First-principles data

Crystal	Space group	Case	Method	Remark	Result
IrB	Cmcm	(100) surface, 10.1 Å film	DFT (r2SCAN)	-	surface energy 2.54 J/m2
Ga2PSb	P1	Al substitutional on Ga (site 4 of 6), 1/12 substitution	TM	doubtful: it includes the strain energy of another functional's geometry	substitution energy -0.10 eV
cubic CaSiO3 perovskite	-	W substitutional on Ca, 1/8 substitution	WC	doubtful: it includes the strain energy of another functional's geometry	substitution energy 11.70 eV
Ag12Ga3Sn	P4/mmm	neutral Ag vacancy (site 2 of 5), 32-atom cell	r²SCAN+SOC	doubtful	density of states within about 0.4 eV of the Fermi level 0.352 states/eV per atom
TlCl2Br	Cm	free-standing 2D crystal, 2L	r²SCAN+D3(BJ)	doubtful	electron affinity 5.37 eV
NbNi4Al5 intermetallic	P4/mmm	neutral Al-site vacancy (site 3 of 3), cell size N_atoms = 40	BEEF-vdW	-	density of states within about 0.4 eV of the Fermi level 0.469 states/eV per atom
Hf2Nb2CN2 (100)	Imm2	11.0 Å thick	DFT-PBEsol	-	work function 3.16 eV
TiV5Mn4 intermetallic	P4/mmm	-	DFT-PBEsol	-	formation energy -0.25 eV/atom
Ba2GaSe	Cmcm	-	DFT (r2SCAN)	-	lattice constant a 4.775 Å; lattice constant b 27.44 Å; lattice constant c 4.540 Å; density 4.728 g/cm³; mean distance to the nearest neighbour 3.141 Å; shortest distance between two atoms 2.652 Å
barium lanthanum telluride BaLaTe2	P4/mmm	S substitutional on Te (next to 4 Ba and 2 La), 1/16 substitution	HSE12	-	density of states within about 0.4 eV of the Fermi level 0.345 states/eV per atom
Co6Al5Ga3	Pm	-	DFT-PBEsol	-	density of states within about 0.4 eV of the Fermi level 0.712 states/eV per atom; energy of mixing from Co3Ga4 and Co3Al4 in the R-3m structure -10.67 meV/atom
AuCu6Sn5 intermetallic	P-6m2	neutral Sn-site vacancy (site 3 of 3), cell size N_atoms = 36	r²SCAN+rVV10	-	density of states within about 0.4 eV of the Fermi level 0.353 states/eV per atom
Pb3Sn2S2Se3	R3m	Bi substitutional on S (next to 6 Pb), 1/8 substitution	vdW-DF3-opt1	doubtful: it includes the strain energy of another functional's geometry	substitution energy 2.20 eV
Be2Hf intermetallic	P6/mmm	(11-20)-oriented surface, 11.3 Å thick	r²SCAN+SOC	doubtful: it includes the strain energy of another functional's geometry	surface energy 2.73 J/m2
ZrPtS3Se	P3m1	Cl substituting for S (site 3 of 3), 1 in 12	r²SCAN+rVV10	doubtful: it includes the strain energy of another functional's geometry	substitution energy -0.22 eV
MnCo4Ni4 intermetallic	I4/mmm	(100)-oriented surface, 3.7 Å thick	hybrid DFT (HSE06)	doubtful	work function 4.09 eV